{"formula": "laitakarite (Bi4Se3)", "xc": "r2SCAN+rVV10", "avg. on-site spring constant k of Bi [N/m]": 85, "avg. on-site spring constant k of Se [N/m]": 64}
{"formula": "boron nitride (BN)", "sg": "P-6m2", "xc": "r2SCAN+rVV10", "avg. on-site spring constant k of B [N/m]": 633, "avg. on-site spring constant k of N [N/m]": 656}
{"formula": "Ca2RhTiO6", "sg": "P21/c", "xc": "DFT (r2SCAN)", "avg. on-site spring constant k of Ca [N/m]": 110, "avg. on-site spring constant k of Rh [N/m]": 540, "avg. on-site spring constant k of Ti [N/m]": 214, "avg. on-site spring constant k of O [N/m]": 175}
{"formula": "PrNi2B2C", "sg": "I4/mmm", "xc": "DFT (r2SCAN)", "avg. on-site spring constant k of Pr [N/m]": 162, "avg. on-site spring constant k of Ni [N/m]": 148, "avg. on-site spring constant k of B [N/m]": 219, "avg. on-site spring constant k of C [N/m]": 348}
{"formula": "K2PdP2", "sg": "Cmcm", "xc": "r2SCAN+rVV10", "avg. on-site spring constant k of K [N/m]": 30, "avg. on-site spring constant k of Pd [N/m]": 146, "avg. on-site spring constant k of P [N/m]": 139}
{"formula": "Ti3InN", "sg": "Cmcm", "xc": "DFT (r2SCAN)", "avg. on-site spring constant k of Ti [N/m]": 186, "avg. on-site spring constant k of In [N/m]": 142, "avg. on-site spring constant k of N [N/m]": 234}
{"formula": "Nb4Co2C", "sg": "Fd-3m", "xc": "DFT (r2SCAN)", "avg. on-site spring constant k of Nb [N/m]": 216, "avg. on-site spring constant k of Co [N/m]": 111, "avg. on-site spring constant k of C [N/m]": 260}
{"formula": "ScGeMoO6", "sg": "P42nm", "xc": "r2SCAN+U", "avg. on-site spring constant k of Sc [N/m]": 251, "avg. on-site spring constant k of Ge [N/m]": 357, "avg. on-site spring constant k of Mo [N/m]": 489, "avg. on-site spring constant k of O [N/m]": 235}
{"formula": "Cu2HgSnSe2S2", "sg": "Fmm2", "xc": "DFT (r2SCAN)", "avg. on-site spring constant k of Cu [N/m]": 57, "avg. on-site spring constant k of Hg [N/m]": 63, "avg. on-site spring constant k of Sn [N/m]": 181, "avg. on-site spring constant k of Se [N/m]": 124, "avg. on-site spring constant k of S [N/m]": 124}
{"formula": "LiYMo3O8", "sg": "P3m1", "xc": "r2SCAN+U", "avg. on-site spring constant k of Li [N/m]": 120, "avg. on-site spring constant k of Y [N/m]": 161, "avg. on-site spring constant k of Mo [N/m]": 407, "avg. on-site spring constant k of O [N/m]": 204}
{"formula": "SrAcAl3O7", "sg": "Cmm2", "xc": "DFT (r2SCAN)", "avg. on-site spring constant k of Sr [N/m]": 115, "avg. on-site spring constant k of Al [N/m]": 462, "avg. on-site spring constant k of Ac [N/m]": 190, "avg. on-site spring constant k of O [N/m]": 246}
{"formula": "CrBe2", "sg": "P63/mmc", "xc": "DFT (r2SCAN)", "avg. on-site spring constant k of Cr [N/m]": 189, "avg. on-site spring constant k of Be [N/m]": 165}
{"formula": "SrGe2F6", "sg": "C2/c", "xc": "DFT (r2SCAN)", "avg. on-site spring constant k of Sr [N/m]": 111, "avg. on-site spring constant k of Ge [N/m]": 247, "avg. on-site spring constant k of F [N/m]": 101}
{"formula": "ZnAl2S4", "sg": "Fd-3m", "xc": "DFT (r2SCAN)", "avg. on-site spring constant k of Zn [N/m]": 108, "avg. on-site spring constant k of Al [N/m]": 147, "avg. on-site spring constant k of S [N/m]": 161}
{"formula": "BaSn3S6", "sg": "P21/m", "xc": "r2SCAN+rVV10", "avg. on-site spring constant k of Ba [N/m]": 80, "avg. on-site spring constant k of Sn [N/m]": 128, "avg. on-site spring constant k of S [N/m]": 99}
{"formula": "sodium electro-sodalite (Na4Al3Si3O12)", "xc": "DFT (r2SCAN)", "avg. on-site spring constant k of Na [N/m]": 40, "avg. on-site spring constant k of Al [N/m]": 481, "avg. on-site spring constant k of Si [N/m]": 764, "avg. on-site spring constant k of O [N/m]": 343}
{"formula": "Ca2SnSe3", "sg": "P-3m1", "xc": "r2SCAN+rVV10", "avg. on-site spring constant k of Ca [N/m]": 77, "avg. on-site spring constant k of Sn [N/m]": 50, "avg. on-site spring constant k of Se [N/m]": 73}
{"formula": "vivianite-type Ni3(PO4)2·8H2O", "xc": "r2SCAN+U+rVV10", "avg. on-site spring constant k of Ni [N/m]": 221, "avg. on-site spring constant k of H [N/m]": 250, "avg. on-site spring constant k of P [N/m]": 989, "avg. on-site spring constant k of O [N/m]": 447}
{"formula": "defect chalcopyrite CdAl2Se4", "sg": "I-4", "xc": "r2SCAN+rVV10", "avg. on-site spring constant k of Cd [N/m]": 91, "avg. on-site spring constant k of Al [N/m]": 175, "avg. on-site spring constant k of Se [N/m]": 135}
{"formula": "RuBi4I2", "sg": "I4/m", "xc": "r2SCAN+rVV10", "avg. on-site spring constant k of Ru [N/m]": 234, "avg. on-site spring constant k of Bi [N/m]": 102, "avg. on-site spring constant k of I [N/m]": 33}
{"formula": "C12H18BaN8O10", "sg": "C2", "xc": "r2SCAN+rVV10", "avg. on-site spring constant k of Ba [N/m]": 106, "avg. on-site spring constant k of C [N/m]": 828, "avg. on-site spring constant k of O [N/m]": 385, "avg. on-site spring constant k of N [N/m]": 837, "avg. on-site spring constant k of H [N/m]": 236}
{"formula": "GaSiTe", "sg": "R-3m", "xc": "r2SCAN+rVV10", "avg. on-site spring constant k of Ga [N/m]": 146, "avg. on-site spring constant k of Si [N/m]": 192, "avg. on-site spring constant k of Te [N/m]": 121}
{"formula": "Y2ZrS5", "sg": "Pnma", "xc": "DFT (r2SCAN)", "avg. on-site spring constant k of Y [N/m]": 114, "avg. on-site spring constant k of Zr [N/m]": 197, "avg. on-site spring constant k of S [N/m]": 123}
{"formula": "cesium magnesium fluoride (CsMgF3)", "sg": "Pm-3m", "xc": "DFT (r2SCAN)", "avg. on-site spring constant k of Cs [N/m]": 92, "avg. on-site spring constant k of Mg [N/m]": 118, "avg. on-site spring constant k of F [N/m]": 75}